Simulation summary

gaseous HfCp2Cl2, 10 Pa in 100 Pa of N2 by unimolecular rate theory on r²SCAN-D4//PBE0-D3(BJ) (remark: the same calculation in ωB97M-V missed its lab check on main-group rates) => log10(k$_{max}$ / s⁻¹) for total one-step unimolecular decomposition at 100 °C, with k$_{max}$ an upper bound -29.0, log10(k$_{max}$ / s⁻¹) for total one-step unimolecular decomposition at 200 °C, with k$_{max}$ an upper bound -18.5, log10(k$_{max}$ / s⁻¹) for total one-step unimolecular decomposition at 300 °C, with k$_{max}$ an upper bound -11.7, log10(k$_{max}$ / s⁻¹) for total one-step unimolecular decomposition at 400 °C, with k$_{max}$ an upper bound -6.9, lower bound on the temperature at which the total one-step unimolecular decomposition rate reaches 0.01 s⁻¹ 550 °C
gaseous MoOCl4, 10 Pa in 100 Pa of N2 by unimolecular rate theory on CCSD(T)//PBE0-D3(BJ) (remark: the same calculation in ωB97M-V missed its lab check on main-group rates) => log10(k$_{max}$ / s⁻¹) for total one-step unimolecular decomposition at 100 °C, with k$_{max}$ an upper bound -9.7, log10(k$_{max}$ / s⁻¹) for total one-step unimolecular decomposition at 200 °C, with k$_{max}$ an upper bound -4.7, log10(k$_{max}$ / s⁻¹) for total one-step unimolecular decomposition at 300 °C, with k$_{max}$ an upper bound -1.6, log10(k$_{max}$ / s⁻¹) for total one-step unimolecular decomposition at 400 °C, with k$_{max}$ an upper bound 0.4, lower bound on the temperature at which the total one-step unimolecular decomposition rate reaches 0.01 s⁻¹ 285 °C
gaseous ZnF2, 10 Pa in 100 Pa of N2 by unimolecular rate theory on r²SCAN-D4//PBE0-D3(BJ) (remark: the same calculation in ωB97M-V missed its lab check on main-group rates) => log10(k$_{max}$ / s⁻¹) for total one-step unimolecular decomposition at 100 °C, with k$_{max}$ an upper bound -57.2, log10(k$_{max}$ / s⁻¹) for total one-step unimolecular decomposition at 200 °C, with k$_{max}$ an upper bound -42.8, log10(k$_{max}$ / s⁻¹) for total one-step unimolecular decomposition at 300 °C, with k$_{max}$ an upper bound -33.5, log10(k$_{max}$ / s⁻¹) for total one-step unimolecular decomposition at 400 °C, with k$_{max}$ an upper bound -27.0
gaseous WO2F, 10 Pa in 100 Pa of N2 by unimolecular rate theory on PBE0-D3(BJ) (remark: the same calculation in ωB97M-V missed its lab check on main-group rates) => log10(k$_{max}$ / s⁻¹) for total one-step unimolecular decomposition at 100 °C, with k$_{max}$ an upper bound -69.1, log10(k$_{max}$ / s⁻¹) for total one-step unimolecular decomposition at 200 °C, with k$_{max}$ an upper bound -51.7, log10(k$_{max}$ / s⁻¹) for total one-step unimolecular decomposition at 300 °C, with k$_{max}$ an upper bound -40.4, log10(k$_{max}$ / s⁻¹) for total one-step unimolecular decomposition at 400 °C, with k$_{max}$ an upper bound -32.6
gaseous Al(Me-amd)(CH3)2, 10 Pa in 100 Pa of N2, Me-amd: N,N'-dimethylacetamidinate by unimolecular rate theory on CCSD(T)//PBE0-D3(BJ) (remark: the same calculation in ωB97M-V missed its lab check on main-group rates) => log10(k$_{max}$ / s⁻¹) for total one-step unimolecular decomposition at 100 °C, with k$_{max}$ an upper bound -22.2, log10(k$_{max}$ / s⁻¹) for total one-step unimolecular decomposition at 200 °C, with k$_{max}$ an upper bound -14.3, log10(k$_{max}$ / s⁻¹) for total one-step unimolecular decomposition at 300 °C, with k$_{max}$ an upper bound -8.6, log10(k$_{max}$ / s⁻¹) for total one-step unimolecular decomposition at 400 °C, with k$_{max}$ an upper bound -4.4, lower bound on the temperature at which the total one-step unimolecular decomposition rate reaches 0.01 s⁻¹ 475 °C
gaseous CH3CCC(CH3)O, 10 Pa in 100 Pa of N2 by unimolecular rate theory on r²SCAN-D4//PBE0-D3(BJ) (remark: the same calculation in ωB97M-V missed its lab check on main-group rates; faster routes may be missing) => log10(k$_{max}$ / s⁻¹) for total one-step unimolecular decomposition at 100 °C, with k$_{max}$ an upper bound -24.0, log10(k$_{max}$ / s⁻¹) for total one-step unimolecular decomposition at 200 °C, with k$_{max}$ an upper bound -15.0, log10(k$_{max}$ / s⁻¹) for total one-step unimolecular decomposition at 300 °C, with k$_{max}$ an upper bound -9.1, log10(k$_{max}$ / s⁻¹) for total one-step unimolecular decomposition at 400 °C, with k$_{max}$ an upper bound -5.0, lower bound on the temperature at which the total one-step unimolecular decomposition rate reaches 0.01 s⁻¹ 500 °C
gaseous SiI3N(CH3)2, 10 Pa in 100 Pa of N2 by unimolecular rate theory on ωB97M-V//PBE0-D3(BJ) (remark: this method missed its lab check on main-group rates) => log10(k$_{max}$ / s⁻¹) for total one-step unimolecular decomposition at 100 °C, with k$_{max}$ an upper bound -21.6, log10(k$_{max}$ / s⁻¹) for total one-step unimolecular decomposition at 200 °C, with k$_{max}$ an upper bound -13.4, log10(k$_{max}$ / s⁻¹) for total one-step unimolecular decomposition at 300 °C, with k$_{max}$ an upper bound -8.0, log10(k$_{max}$ / s⁻¹) for total one-step unimolecular decomposition at 400 °C, with k$_{max}$ an upper bound -4.2, lower bound on the temperature at which the total one-step unimolecular decomposition rate reaches 0.01 s⁻¹ 480 °C
gaseous MoO2Br2, 10 Pa in 100 Pa of N2 by unimolecular rate theory on ωB97M(2)//PBE0-D3(BJ) (remark: the same calculation in ωB97M-V missed its lab check on main-group rates) => log10(k$_{max}$ / s⁻¹) for total one-step unimolecular decomposition at 100 °C, with k$_{max}$ an upper bound -32.9, log10(k$_{max}$ / s⁻¹) for total one-step unimolecular decomposition at 200 °C, with k$_{max}$ an upper bound -22.9, log10(k$_{max}$ / s⁻¹) for total one-step unimolecular decomposition at 300 °C, with k$_{max}$ an upper bound -16.5, log10(k$_{max}$ / s⁻¹) for total one-step unimolecular decomposition at 400 °C, with k$_{max}$ an upper bound -12.0
gaseous TaCp(CO)4, 10 Pa in 100 Pa of N2 by unimolecular rate theory on r²SCAN-D4//PBE0-D3(BJ) (remark: the same calculation in ωB97M-V missed its lab check on main-group rates; the fastest channel needs a change of spin, so may be far slower; a ground state's spin is unsure) => log10(k$_{max}$ / s⁻¹) for total one-step unimolecular decomposition at 100 °C, with k$_{max}$ an upper bound -13.4, log10(k$_{max}$ / s⁻¹) for total one-step unimolecular decomposition at 200 °C, with k$_{max}$ an upper bound -6.6, log10(k$_{max}$ / s⁻¹) for total one-step unimolecular decomposition at 300 °C, with k$_{max}$ an upper bound -2.2, log10(k$_{max}$ / s⁻¹) for total one-step unimolecular decomposition at 400 °C, with k$_{max}$ an upper bound 0.9, lower bound on the temperature at which the total one-step unimolecular decomposition rate reaches 0.01 s⁻¹ 305 °C
gaseous IrF6, 10 Pa in 100 Pa of N2 by unimolecular rate theory on ωB97M-V//PBE0-D3(BJ) (remark: this method missed its lab check on main-group rates) => log10(k$_{max}$ / s⁻¹) for total one-step unimolecular decomposition at 100 °C, with k$_{max}$ an upper bound -20.8, log10(k$_{max}$ / s⁻¹) for total one-step unimolecular decomposition at 200 °C, with k$_{max}$ an upper bound -12.5, log10(k$_{max}$ / s⁻¹) for total one-step unimolecular decomposition at 300 °C, with k$_{max}$ an upper bound -7.4, log10(k$_{max}$ / s⁻¹) for total one-step unimolecular decomposition at 400 °C, with k$_{max}$ an upper bound -4.0, lower bound on the temperature at which the total one-step unimolecular decomposition rate reaches 0.01 s⁻¹ 480 °C
gaseous CH3Cl, 10 Pa in 100 Pa of N2 by unimolecular rate theory on ωB97M-V//PBE0-D3(BJ) (remark: this method missed its lab check on main-group rates) => log10(k$_{max}$ / s⁻¹) for total one-step unimolecular decomposition at 100 °C, with k$_{max}$ an upper bound -36.1, log10(k$_{max}$ / s⁻¹) for total one-step unimolecular decomposition at 200 °C, with k$_{max}$ an upper bound -25.8, log10(k$_{max}$ / s⁻¹) for total one-step unimolecular decomposition at 300 °C, with k$_{max}$ an upper bound -19.2, log10(k$_{max}$ / s⁻¹) for total one-step unimolecular decomposition at 400 °C, with k$_{max}$ an upper bound -14.5
gaseous Co(Me-amd)2, 10 Pa in 100 Pa of N2, Me-amd: N,N'-dimethylacetamidinate by unimolecular rate theory on ωB97M-V//PBE0-D3(BJ) (remark: this method missed its lab check on main-group rates; a ground state's spin is unsure) => log10(k$_{max}$ / s⁻¹) for total one-step unimolecular decomposition at 100 °C, with k$_{max}$ an upper bound -16.8, log10(k$_{max}$ / s⁻¹) for total one-step unimolecular decomposition at 200 °C, with k$_{max}$ an upper bound -9.0, log10(k$_{max}$ / s⁻¹) for total one-step unimolecular decomposition at 300 °C, with k$_{max}$ an upper bound -3.9, log10(k$_{max}$ / s⁻¹) for total one-step unimolecular decomposition at 400 °C, with k$_{max}$ an upper bound -0.4, lower bound on the temperature at which the total one-step unimolecular decomposition rate reaches 0.01 s⁻¹ 350 °C
gaseous PH3, 10 Pa in 100 Pa of N2 by unimolecular rate theory on PBE0-D3(BJ) (remark: the same calculation in ωB97M-V missed its lab check on main-group rates) => log10(k$_{max}$ / s⁻¹) for total one-step unimolecular decomposition at 100 °C, with k$_{max}$ an upper bound -35.0, log10(k$_{max}$ / s⁻¹) for total one-step unimolecular decomposition at 200 °C, with k$_{max}$ an upper bound -25.3, log10(k$_{max}$ / s⁻¹) for total one-step unimolecular decomposition at 300 °C, with k$_{max}$ an upper bound -19.0, log10(k$_{max}$ / s⁻¹) for total one-step unimolecular decomposition at 400 °C, with k$_{max}$ an upper bound -14.6
gaseous CH3C(CH3)NCCH, 10 Pa in 100 Pa of N2 by unimolecular rate theory on CCSD(T)//PBE0-D3(BJ) (remark: the same calculation in ωB97M-V missed its lab check on main-group rates; faster routes may be missing) => log10(k$_{max}$ / s⁻¹) for total one-step unimolecular decomposition at 100 °C, with k$_{max}$ an upper bound -34.6, log10(k$_{max}$ / s⁻¹) for total one-step unimolecular decomposition at 200 °C, with k$_{max}$ an upper bound -23.6, log10(k$_{max}$ / s⁻¹) for total one-step unimolecular decomposition at 300 °C, with k$_{max}$ an upper bound -16.3, log10(k$_{max}$ / s⁻¹) for total one-step unimolecular decomposition at 400 °C, with k$_{max}$ an upper bound -11.1, lower bound on the temperature at which the total one-step unimolecular decomposition rate reaches 0.01 s⁻¹ 690 °C
gaseous RhCl(CO)2, 10 Pa in 100 Pa of N2 by unimolecular rate theory on PBE0-D3(BJ) (remark: the same calculation in ωB97M-V missed its lab check on main-group rates; faster routes may be missing) => log10(k$_{max}$ / s⁻¹) for total one-step unimolecular decomposition at 100 °C, with k$_{max}$ an upper bound -11.9, log10(k$_{max}$ / s⁻¹) for total one-step unimolecular decomposition at 200 °C, with k$_{max}$ an upper bound -5.4, log10(k$_{max}$ / s⁻¹) for total one-step unimolecular decomposition at 300 °C, with k$_{max}$ an upper bound -1.2, log10(k$_{max}$ / s⁻¹) for total one-step unimolecular decomposition at 400 °C, with k$_{max}$ an upper bound 1.7, lower bound on the temperature at which the total one-step unimolecular decomposition rate reaches 0.01 s⁻¹ 280 °C
gaseous CoCp(CO)2, 10 Pa in 100 Pa of N2 by unimolecular rate theory on CCSD(T)//PBE0-D3(BJ) (remark: the same calculation in ωB97M-V missed its lab check on main-group rates; the fastest channel needs a change of spin, so may be far slower; a large T1 diagnostic) => log10(k$_{max}$ / s⁻¹) for total one-step unimolecular decomposition at 100 °C, with k$_{max}$ an upper bound -6.3, log10(k$_{max}$ / s⁻¹) for total one-step unimolecular decomposition at 200 °C, with k$_{max}$ an upper bound -1.1, log10(k$_{max}$ / s⁻¹) for total one-step unimolecular decomposition at 300 °C, with k$_{max}$ an upper bound 2.2, log10(k$_{max}$ / s⁻¹) for total one-step unimolecular decomposition at 400 °C, with k$_{max}$ an upper bound 4.2, lower bound on the temperature at which the total one-step unimolecular decomposition rate reaches 0.01 s⁻¹ 180 °C
gaseous CH2CCCCH2, 10 Pa in 100 Pa of N2 by unimolecular rate theory on ωB97M-V//PBE0-D3(BJ) (remark: this method missed its lab check on main-group rates; faster routes may be missing) => log10(k$_{max}$ / s⁻¹) for total one-step unimolecular decomposition at 100 °C, with k$_{max}$ an upper bound -30.3, log10(k$_{max}$ / s⁻¹) for total one-step unimolecular decomposition at 200 °C, with k$_{max}$ an upper bound -20.2, log10(k$_{max}$ / s⁻¹) for total one-step unimolecular decomposition at 300 °C, with k$_{max}$ an upper bound -13.7, log10(k$_{max}$ / s⁻¹) for total one-step unimolecular decomposition at 400 °C, with k$_{max}$ an upper bound -9.0, lower bound on the temperature at which the total one-step unimolecular decomposition rate reaches 0.01 s⁻¹ 650 °C
gaseous MeCpH, 10 Pa in 100 Pa of N2, MeCpH: 1-methylcyclopentadiene by unimolecular rate theory on ωB97M(2)//PBE0-D3(BJ) (remark: the same calculation in ωB97M-V missed its lab check on main-group rates; faster routes may be missing) => log10(k$_{max}$ / s⁻¹) for total one-step unimolecular decomposition at 100 °C, with k$_{max}$ an upper bound -30.4, log10(k$_{max}$ / s⁻¹) for total one-step unimolecular decomposition at 200 °C, with k$_{max}$ an upper bound -20.4, log10(k$_{max}$ / s⁻¹) for total one-step unimolecular decomposition at 300 °C, with k$_{max}$ an upper bound -13.8, log10(k$_{max}$ / s⁻¹) for total one-step unimolecular decomposition at 400 °C, with k$_{max}$ an upper bound -9.2, lower bound on the temperature at which the total one-step unimolecular decomposition rate reaches 0.01 s⁻¹ 650 °C
gaseous TaI5, 10 Pa in 100 Pa of N2 by unimolecular rate theory on CCSD(T)//PBE0-D3(BJ) (remark: the same calculation in ωB97M-V missed its lab check on main-group rates) => log10(k$_{max}$ / s⁻¹) for total one-step unimolecular decomposition at 100 °C, with k$_{max}$ an upper bound -8.3, log10(k$_{max}$ / s⁻¹) for total one-step unimolecular decomposition at 200 °C, with k$_{max}$ an upper bound -3.3, log10(k$_{max}$ / s⁻¹) for total one-step unimolecular decomposition at 300 °C, with k$_{max}$ an upper bound -0.3, log10(k$_{max}$ / s⁻¹) for total one-step unimolecular decomposition at 400 °C, with k$_{max}$ an upper bound 1.5, lower bound on the temperature at which the total one-step unimolecular decomposition rate reaches 0.01 s⁻¹ 235 °C
gaseous AlI3, 10 Pa in 100 Pa of N2 by unimolecular rate theory on ωB97M(2)//PBE0-D3(BJ) (remark: the same calculation in ωB97M-V missed its lab check on main-group rates; faster routes may be missing) => log10(k$_{max}$ / s⁻¹) for total one-step unimolecular decomposition at 100 °C, with k$_{max}$ an upper bound -31.8, log10(k$_{max}$ / s⁻¹) for total one-step unimolecular decomposition at 200 °C, with k$_{max}$ an upper bound -22.0, log10(k$_{max}$ / s⁻¹) for total one-step unimolecular decomposition at 300 °C, with k$_{max}$ an upper bound -16.1, log10(k$_{max}$ / s⁻¹) for total one-step unimolecular decomposition at 400 °C, with k$_{max}$ an upper bound -12.0
gaseous cyclo[CH(CH2CH3)CH2CH2CH2CH2CH2], 10 Pa in 100 Pa of N2 by unimolecular rate theory on ωB97M(2)//PBE0-D3(BJ) (remark: the same calculation in ωB97M-V missed its lab check on main-group rates; faster routes may be missing) => log10(k$_{max}$ / s⁻¹) for total one-step unimolecular decomposition at 100 °C, with k$_{max}$ an upper bound -31.4, log10(k$_{max}$ / s⁻¹) for total one-step unimolecular decomposition at 200 °C, with k$_{max}$ an upper bound -20.4, log10(k$_{max}$ / s⁻¹) for total one-step unimolecular decomposition at 300 °C, with k$_{max}$ an upper bound -13.2, log10(k$_{max}$ / s⁻¹) for total one-step unimolecular decomposition at 400 °C, with k$_{max}$ an upper bound -8.2, lower bound on the temperature at which the total one-step unimolecular decomposition rate reaches 0.01 s⁻¹ 585 °C
gaseous Al(CH3)Cl2, 10 Pa in 100 Pa of N2 by unimolecular rate theory on ωB97M-V//PBE0-D3(BJ) (remark: this method missed its lab check on main-group rates) => log10(k$_{max}$ / s⁻¹) for total one-step unimolecular decomposition at 100 °C, with k$_{max}$ an upper bound -32.2, log10(k$_{max}$ / s⁻¹) for total one-step unimolecular decomposition at 200 °C, with k$_{max}$ an upper bound -21.7, log10(k$_{max}$ / s⁻¹) for total one-step unimolecular decomposition at 300 °C, with k$_{max}$ an upper bound -15.0, log10(k$_{max}$ / s⁻¹) for total one-step unimolecular decomposition at 400 °C, with k$_{max}$ an upper bound -10.4, lower bound on the temperature at which the total one-step unimolecular decomposition rate reaches 0.01 s⁻¹ 755 °C
gaseous Ru(dmpd)2, 10 Pa in 100 Pa of N2, dmpd: 2,4-dimethylpentadienyl by unimolecular rate theory on PBE0-D3(BJ) (remark: the same calculation in ωB97M-V missed its lab check on main-group rates) => log10(k$_{max}$ / s⁻¹) for total one-step unimolecular decomposition at 100 °C, with k$_{max}$ an upper bound -32.9, log10(k$_{max}$ / s⁻¹) for total one-step unimolecular decomposition at 200 °C, with k$_{max}$ an upper bound -21.3, log10(k$_{max}$ / s⁻¹) for total one-step unimolecular decomposition at 300 °C, with k$_{max}$ an upper bound -13.8, log10(k$_{max}$ / s⁻¹) for total one-step unimolecular decomposition at 400 °C, with k$_{max}$ an upper bound -8.5, lower bound on the temperature at which the total one-step unimolecular decomposition rate reaches 0.01 s⁻¹ 595 °C
gaseous H2O, 10 Pa in 100 Pa of N2 by unimolecular rate theory on PBE0-D3(BJ) (remark: the same calculation in ωB97M-V missed its lab check on main-group rates) => log10(k$_{max}$ / s⁻¹) for total one-step unimolecular decomposition at 100 °C, with k$_{max}$ an upper bound -58.2, log10(k$_{max}$ / s⁻¹) for total one-step unimolecular decomposition at 200 °C, with k$_{max}$ an upper bound -44.1, log10(k$_{max}$ / s⁻¹) for total one-step unimolecular decomposition at 300 °C, with k$_{max}$ an upper bound -35.0, log10(k$_{max}$ / s⁻¹) for total one-step unimolecular decomposition at 400 °C, with k$_{max}$ an upper bound -28.5
gaseous Cl2, 10 Pa in 100 Pa of N2 by unimolecular rate theory on ωB97M-V//PBE0-D3(BJ) (remark: this method missed its lab check on main-group rates) => log10(k$_{max}$ / s⁻¹) for total one-step unimolecular decomposition at 100 °C, with k$_{max}$ an upper bound -26.8, log10(k$_{max}$ / s⁻¹) for total one-step unimolecular decomposition at 200 °C, with k$_{max}$ an upper bound -19.7, log10(k$_{max}$ / s⁻¹) for total one-step unimolecular decomposition at 300 °C, with k$_{max}$ an upper bound -15.1, log10(k$_{max}$ / s⁻¹) for total one-step unimolecular decomposition at 400 °C, with k$_{max}$ an upper bound -11.9
gaseous NiCp2, 10 Pa in 100 Pa of N2 by unimolecular rate theory on CCSD(T)//PBE0-D3(BJ) (remark: the same calculation in ωB97M-V missed its lab check on main-group rates) => log10(k$_{max}$ / s⁻¹) for total one-step unimolecular decomposition at 100 °C, with k$_{max}$ an upper bound -31.5, log10(k$_{max}$ / s⁻¹) for total one-step unimolecular decomposition at 200 °C, with k$_{max}$ an upper bound -20.6, log10(k$_{max}$ / s⁻¹) for total one-step unimolecular decomposition at 300 °C, with k$_{max}$ an upper bound -13.5, log10(k$_{max}$ / s⁻¹) for total one-step unimolecular decomposition at 400 °C, with k$_{max}$ an upper bound -8.5, lower bound on the temperature at which the total one-step unimolecular decomposition rate reaches 0.01 s⁻¹ 600 °C
gaseous EtCpH, 10 Pa in 100 Pa of N2, EtCpH: 1-ethylcyclopentadiene by unimolecular rate theory on ωB97M-V//PBE0-D3(BJ) (remark: this method missed its lab check on main-group rates; faster routes may be missing) => log10(k$_{max}$ / s⁻¹) for total one-step unimolecular decomposition at 100 °C, with k$_{max}$ an upper bound -22.3, log10(k$_{max}$ / s⁻¹) for total one-step unimolecular decomposition at 200 °C, with k$_{max}$ an upper bound -13.6, log10(k$_{max}$ / s⁻¹) for total one-step unimolecular decomposition at 300 °C, with k$_{max}$ an upper bound -7.9, log10(k$_{max}$ / s⁻¹) for total one-step unimolecular decomposition at 400 °C, with k$_{max}$ an upper bound -3.9, lower bound on the temperature at which the total one-step unimolecular decomposition rate reaches 0.01 s⁻¹ 460 °C
gaseous Br2, 10 Pa in 100 Pa of N2 by unimolecular rate theory on PBE0-D3(BJ) (remark: the same calculation in ωB97M-V missed its lab check on main-group rates) => log10(k$_{max}$ / s⁻¹) for total one-step unimolecular decomposition at 100 °C, with k$_{max}$ an upper bound -19.5, log10(k$_{max}$ / s⁻¹) for total one-step unimolecular decomposition at 200 °C, with k$_{max}$ an upper bound -13.9, log10(k$_{max}$ / s⁻¹) for total one-step unimolecular decomposition at 300 °C, with k$_{max}$ an upper bound -10.3, log10(k$_{max}$ / s⁻¹) for total one-step unimolecular decomposition at 400 °C, with k$_{max}$ an upper bound -7.8
gaseous AlH2Cp, 10 Pa in 100 Pa of N2 by unimolecular rate theory on ωB97M(2)//PBE0-D3(BJ) (remark: the same calculation in ωB97M-V missed its lab check on main-group rates) => log10(k$_{max}$ / s⁻¹) for total one-step unimolecular decomposition at 100 °C, with k$_{max}$ an upper bound -17.7, log10(k$_{max}$ / s⁻¹) for total one-step unimolecular decomposition at 200 °C, with k$_{max}$ an upper bound -11.2, log10(k$_{max}$ / s⁻¹) for total one-step unimolecular decomposition at 300 °C, with k$_{max}$ an upper bound -7.0, log10(k$_{max}$ / s⁻¹) for total one-step unimolecular decomposition at 400 °C, with k$_{max}$ an upper bound -4.0, lower bound on the temperature at which the total one-step unimolecular decomposition rate reaches 0.01 s⁻¹ 490 °C
gaseous AlCl3, 10 Pa in 100 Pa of N2 by unimolecular rate theory on r²SCAN-D4//PBE0-D3(BJ) (remark: the same calculation in ωB97M-V missed its lab check on main-group rates; faster routes may be missing) => log10(k$_{max}$ / s⁻¹) for total one-step unimolecular decomposition at 100 °C, with k$_{max}$ an upper bound -54.4, log10(k$_{max}$ / s⁻¹) for total one-step unimolecular decomposition at 200 °C, with k$_{max}$ an upper bound -38.8, log10(k$_{max}$ / s⁻¹) for total one-step unimolecular decomposition at 300 °C, with k$_{max}$ an upper bound -29.1, log10(k$_{max}$ / s⁻¹) for total one-step unimolecular decomposition at 400 °C, with k$_{max}$ an upper bound -23.0
gaseous cyclo[CH(SiCl3)CHCHCHCH], 10 Pa in 100 Pa of N2 by unimolecular rate theory on PBE0-D3(BJ) (remark: the same calculation in ωB97M-V missed its lab check on main-group rates; faster routes may be missing) => log10(k$_{max}$ / s⁻¹) for total one-step unimolecular decomposition at 100 °C, with k$_{max}$ an upper bound -22.3, log10(k$_{max}$ / s⁻¹) for total one-step unimolecular decomposition at 200 °C, with k$_{max}$ an upper bound -13.4, log10(k$_{max}$ / s⁻¹) for total one-step unimolecular decomposition at 300 °C, with k$_{max}$ an upper bound -7.5, log10(k$_{max}$ / s⁻¹) for total one-step unimolecular decomposition at 400 °C, with k$_{max}$ an upper bound -3.5, lower bound on the temperature at which the total one-step unimolecular decomposition rate reaches 0.01 s⁻¹ 445 °C
gaseous AlCl, 10 Pa in 100 Pa of N2 by unimolecular rate theory on r²SCAN-D4//PBE0-D3(BJ) (remark: the same calculation in ωB97M-V missed its lab check on main-group rates) => log10(k$_{max}$ / s⁻¹) for total one-step unimolecular decomposition at 100 °C, with k$_{max}$ an upper bound -62.7, log10(k$_{max}$ / s⁻¹) for total one-step unimolecular decomposition at 200 °C, with k$_{max}$ an upper bound -48.0, log10(k$_{max}$ / s⁻¹) for total one-step unimolecular decomposition at 300 °C, with k$_{max}$ an upper bound -38.5, log10(k$_{max}$ / s⁻¹) for total one-step unimolecular decomposition at 400 °C, with k$_{max}$ an upper bound -31.8